Simulation summary

Q: What does B3LYP-D4/C-PCM give for TS3 of aqueous Ti-O bond cleavage in Ti(OH)<sub>3</sub>-OTi(OH)<sub>3</sub> (a TiO<sub>2</sub> cluster model) by HF<sub>2</sub>⁻ with NH<sub>4</sub>⁺ (3 further explicit waters, etchant at 1 mol/L, its parts already together, a path on which the metal first binds the new group; at this point: H transfer)?
A: The length of the Ti–O bond to the leaving group is 1.933 Å and the imaginary-mode frequency ν<sub>i</sub> (magnitude) is 662 1/cm.

Q: What does B3LYP-D4/C-PCM give for the third transition state in the aqueous cleavage of the Ti-O bond of Ti(OH)3-OSi(OH)3 (a cluster model of a silicate of Ti) by H2O2 (keeping its O-O bond) (3 further explicit waters, etchant at 1 mol/L, a path on which the metal first binds the new group; at this point: H transfer)?
A: The length of the Ti–O bond to the leaving group is 1.893 Å and the imaginary-mode frequency ν<sub>i</sub> (magnitude) is 406 1/cm.